DFT results

* β-Si3N4(0001) with 6.0 NH2 and 6.0 NH per nm², reaction N-H* + AlHMe2 → N-AlMe2* + H2 (first ligand exchange), 1.50 nm² cell: r2SCAN+rVV10 final-state Al–N bond length (new bond) 1.78 Å
* (0001) surface of AlN, hydrogen-terminated away from the reaction site, reaction AlCl3(g) + NH2* → NH(AlCl2)* + HCl(g) (exchange with a surface group; the two bonds swap partners) at a surface Al atom, θ_H = 0.75 ML, neighbouring Al site occupied by H, cell area 1.00 nm²: r2SCAN+rVV10 (remark: the surface rearranged as it relaxed) bond distance of the new Al-N bond in the product state 1.76 Å